crystal; system; theory; entropy at 298 K and 1 bar relative to the separated reactants [J/(mol K)]; Zr-Cl distance (additional bond between the two reactants) [Å]; Zr-Cl Mayer bond order (additional bond between the two reactants); total Hirshfeld charge on the first reactant's atoms [e]; net spin population on the first reactant's atoms
ZrF₄···SiCl₃ pre-reaction complex for gas-phase abstraction leading to ZrF₃ + SiCl₃F; doublet; ωB97X-D3(BJ); -138.8; 2.91; 0.22; -0.18; 0.03